Compound; Symmetry; Functional; Refractive index in the long-wavelength limit; Optical dielectric constant; Optical constant n at 589 nm; Birefringence in the long-wavelength limit; Birefringence (λ = 589 nm); Direct optical absorption onset E_onset at 1 μm⁻¹ [eV]
Li4Sr3P4; Immm; r2SCAN shifted to the HSE06 gap; 2.70; 7.29; 3.09; 0.146; 0.107; 1.94